{"formula": "GdCo2Ge2", "sg": "I4/mmm", "xc": "LDA+U", "remark": "not the ground state", "V/N [Å3/atom]": 15.2}
{"formula": "Al2GaAgCa", "sg": "I4mm", "xc": "SCAN+rVV10", "V/N [Å3/atom]": 19.6}
{"formula": "GaNiFeMn", "sg": "F-43m", "case": "10 GPa", "xc": "DFT (r2SCAN)", "V/N [Å3/atom]": 11.1}
{"formula": "ZrCaGeO5", "sg": "C2/c", "case": "(001)-plane biaxial strain: -1.6%", "xc": "r2SCAN+SOC", "V/N [Å3/atom]": 13.1}